DFT results

[r²SCAN+rVV10] HfTe2 (space group P63mc): atomic volume = 31.4 Å3/atom